Calculated properties

| Compound | Space group | Method | First bright exciton energy with spin-orbit correction [eV] |
|---|---|---|---|
| Na₃Ti₂Si₂O₈(PO₄) | Cc | derived from HSE06, and from the Bethe-Salpeter equation (on r²SCAN's bands, from G0W0's gap), with any spin-orbit correction | 4.85 |
| Hf₃GeO₈ | I4̄2m | derived from HSE06, and from the Bethe-Salpeter equation (on r²SCAN's bands, from G0W0's gap), with any spin-orbit correction | 6.49 |
| CsCl-type CaO | - | derived from the Bethe-Salpeter equation (on r²SCAN's bands, from G0W0's gap), with any spin-orbit correction | 5.37 |
| schafarzikite-type ZnSb₂O₄ | - | derived from HSE06, and from the Bethe-Salpeter equation (on r²SCAN's bands, from G0W0's gap), with any spin-orbit correction | 4.02 |
| Hf3SnO8 | P2 | derived from HSE06, and from the Bethe-Salpeter equation (on r²SCAN's bands, from G0W0's gap), with any spin-orbit correction | 5.63 |
| Sc₄In₂O₉ | P3̄c1 | derived from HSE06, and from the Bethe-Salpeter equation (on r²SCAN's bands, from G0W0's gap), with any spin-orbit correction | 5.63 |